Computed values

crystal  system  method  remark  result
In-Zn-O in the amorphous phase (In:Zn at. ratio 2:1)  O atom (bonded to 1 In and 2 Zn; to 1 In and 3 Zn without the defect; 3.54 Å from the defect) at an O vacancy holding one H (charge +1; as H on metal; the missing O was bonded to 2 In and 1 Zn; nearest metals Zn at 1.8 Å, In at 2.1 Å, In at 2.6 Å, In at 3.7 Å and Zn at 3.8 Å)  r²SCAN  such values missed their lab check; a learned potential made the glass; includes a lasting rearrangement of the glass  ¹⁷O C_Q 2.17 MHz; EFG tensor asymmetry 0.75
a-In–Ga–Zn–O with cation ratio In:Ga:Zn = 1:4:1  O atom (bonded to 1 Ga and 3 Zn; 3.67 Å from the defect) at interstitial H (charge +1; as a hydroxyl; nearest metals Ga at 2.3 Å, Ga at 2.4 Å, Ga at 2.7 Å, Ga at 3.0 Å and Ga at 3.0 Å)  HSE06 on r²SCAN geometries  such values missed their lab check; a learned potential made the glass; the sign means little, as η is near 1  ¹⁷O C_Q -3.57 MHz
Ga-Zn-O in the amorphous phase (Ga:Zn at. ratio 1:5)  O atom (bonded to 4 Zn; 3.99 Å from the defect) at interstitial H (charge +1; as a hydroxyl; nearest metals Zn at 2.3 Å, Zn at 2.3 Å, Zn at 2.4 Å, Zn at 2.6 Å and Zn at 2.9 Å)  LAK on r²SCAN geometries  such values missed their lab check; a learned potential made the glass  ¹⁷O C_Q 1.70 MHz
amorphous In-Ga-Zn oxide (In:Ga:Zn = 3:2:1)  O atom (bonded to 2 In and 1 Zn; 2.81 Å from the defect) at an O vacancy with one H 3.5 Å away (charge -1; as H on metal; the missing O was bonded to 1 Ga and 3 Zn; the metals nearest to the vacant site are Zn at 1.5 Å, Ga at 1.7 Å, Zn at 2.0 Å, In at 3.3 Å and Ga at 3.5 Å)  HSE06 on r²SCAN geometries  such values missed their lab check; a learned potential made the glass; metals trap two of the electrons, and in HSE06 such forms are almost never as stable as charge +1  ¹⁷O C_Q 5.72 MHz